Computed values

the learned potential PET-MAD, at its own relaxed structure and not DFT's run on PdRhTe₂I₂ [#12] finished: volume, as a learned potential alone relaxes it = 31.47 Å³ per atom, formation energy, as a learned potential alone relaxes it = -0.406 eV per atom, energy above rivals, as a learned potential alone relaxes it = 15 meV per atom
r²SCAN run on Si2B2O7 [P6mm] finished: magnetic moment = 0.00 μB per atom
r²SCAN+rVV10 run on CaCr₂Cl₆ [#2] finished: formation energy = -1.87 eV per atom
r²SCAN run on BaMn3S4 [P2] finished: formation energy = -1.41 eV per atom
GGA-PBE run on ThSiS [#129] finished: density = 7.36 g/cm³, energy above competing phases = 10 meV/atom, cohesive energy = 5.97 eV/atom, states at Fermi level = 0.22 per eV per atom; vs experiment: ThSiS (tetragonal, P4/nmm): density = 7.42 g/cm³ (powder, calculated from X-ray cell)
r²SCAN run on LiBiO₂ [#72] finished: density = 6.50 g/cm³, energy above competing phases = 99 meV/atom, cohesive energy = 3.89 eV/atom
r²SCAN+U run on Mn₂FeO₃ [#12] finished: calculated band gap = 1.67 eV
rev-vdW-DF2 run on Ti₂Cl [#164] finished: volume = 18.0 Å³ per atom